Simulation summary

We ran r2SCAN+rVV10 on Cu6HfTaTe7I [Cm, No. 8] and found that its magnetic moment is 0.00 μB per atom.
When CuAu3O6 [P1, No. 1] is calculated with r2SCAN meta-GGA, the magnetic moment is 0.00 μB per atom.
When Ga3Te2Se [Cmcm, No. 63] is calculated with r2SCAN+rVV10, the magnetic moment is 0.00 μB per atom.
When Li2LaSe2 [P-3m1, No. 164] is calculated with r2SCAN+rVV10, the magnetic moment is 0.00 μB per atom.
We ran r2SCAN meta-GGA on Sm6ReO12 [P21/c, No. 14] (remark: 4f moments left out; the magnetic order is undecided) and found that its magnetic moment is 0.05 μB per atom.
When Ag3Sn2Si3P6 [I-43m, No. 217] is calculated with r2SCAN+rVV10, the magnetic moment is 0.00 μB per atom.
When Re2IrAl2 [I4/mmm, No. 139] is calculated with r2SCAN meta-GGA, the magnetic moment is 0.00 μB per atom.
We ran r2SCAN meta-GGA on CrAs (chromium arsenide) [P63/mmc, No. 194] and found that its magnetic moment is 0.00 μB per atom. Experimentally, CrAs (zincblende, F-43m) has a saturation moment per atom of 1.5 μB (film, 300 K, epitaxial on GaAs(001), field in plane, SQUID magnetometry).
When BiNbO4 (bismuth niobate) [C2/c, No. 15] is calculated with r2SCAN+rVV10, the magnetic moment is 0.00 μB per atom.
We ran r2SCAN meta-GGA on Sr2AlRhO6 [Fm-3m, No. 225] and found that its magnetic moment is 0.00 μB per atom.
When Cu2GeO3 [Amm2] is calculated with HSE06 hybrid DFT, the magnetic moment is 0.00 μB per atom.
When Pb2BiCu3O7 [Pmmm] is calculated with r2SCAN meta-GGA, the magnetic moment is 0.00 μB per atom.
When Hg2CdS3 [C2] is calculated with r2SCAN meta-GGA, the magnetic moment is 0.00 μB per atom.
When Mn3GeAs4 [I-42m] is calculated with r2SCAN meta-GGA, the magnetic moment is 1.62 μB per atom.
We ran r2SCAN meta-GGA on Ra2PbTiO6 [P63/mmc, No. 194] and found that its magnetic moment is 0.00 μB per atom.
We ran r2SCAN+U on Fe2VF6 [P42/mnm, No. 136] and found that its magnetic moment is 0.00 μB per atom.